Au$_8$In$_3$ in C2/m, Cd replacing In (next to 11 Au and 1 In), 1 in 9 by DFT-r2SCAN => substitution energy -0.10 eV
BaIr2Ga3 in Cmcm, In substituting for Ga (6-fold site), 1 in 12 by DFT (LDA) (remark: doubtful: it includes the strain energy of another functional's geometry) => substitution energy 0.80 eV
Ag$_2$ZnAsS$_4$ in I-4, Si replacing As, 1 in 4 by MACE-MPA-0 (machine-learned potential) => substitution energy -2.40 eV
A15 V$_3$Pd in Pm-3n, In replacing vanadium, 1 in 24 by MACE-MPA-0 (machine-learned potential) => substitution energy 0.55 eV
β-NaFeO2-type zinc germanium nitride, Be replacing Zn, 1 in 8 by DFT-r2SCAN (remark: doubtful: it includes the strain energy of another functional's geometry) => substitution energy -1.25 eV
Sr$_3$Zn$_2$Sn$_4$ in C2/m, Sb replacing Sn (3-fold site), 1 in 12 by PET-OMat-S (machine-learned potential) => substitution energy -0.12 eV
niobium oxide triiodide in C2, Mo replacing Nb, 1 in 6 by DFT-HSE06 (remark: doubtful: it includes the strain energy of another functional's geometry) => substitution energy 2.20 eV
AuCu$_3$ in P6$_3$/mmc, Ag replacing Cu, 1 in 18 by DFT-HSE06 => substitution energy 0.30 eV
ZrNi4P2 in P42/mnm, Hf substituting for Zr, 1 in 4 by rev-vdW-DF2 (remark: doubtful: it includes the strain energy of another functional's geometry) => substitution energy 0.13 eV
TaSi2 in P3112, Ga substituting for Ta, 1 in 9 by DFT (LDA) (remark: doubtful: it includes the strain energy of another functional's geometry) => substitution energy 4.03 eV
NbRh in P4/mmm, Pt substituting for Rh, 1 in 16 by N12 (remark: doubtful: it includes the strain energy of another functional's geometry) => substitution energy -0.54 eV
K$_2$Pb$_2$O$_3$ in I2$_1$3, F replacing O, 1 in 12 by DFT (LDA) (remark: doubtful: it includes the strain energy of another functional's geometry) => substitution energy -0.58 eV
HfCr$_6$P$_4$ in P-6m2, Sb replacing P (6-fold site), 1 in 12 by DFT-PBEsol (remark: doubtful: the cells may be in different spin or electronic states, so their differences needn't come from the stated change) => substitution energy 2.49 eV
HfCo$_6$Ge$_4$Si$_2$ in P312, Ga replacing Ge (site 1 of 3), 1 in 12 by OFR2 (remark: doubtful: it includes the strain energy of another functional's geometry) => substitution energy -0.18 eV
Fe13Ge3 in Pm-3m, Zn substituting for Ge, 1 in 6 by DFT-PBEsol => substitution energy 0.89 eV
A15 V$_3$Pt, Nb replacing vanadium, 1 in 24 by DFT-PBEsol => substitution energy 0.29 eV